Calculated properties

Crystal; System; Method; Overall charge on the first reactant's atoms by Hirshfeld (stockholder) partitioning [e]
exit-channel complex of the protolysis WH3F3(g) + H2(g) → WH4F2(g) + HF(g); calculated as a singlet; ωB97X-V; -0.14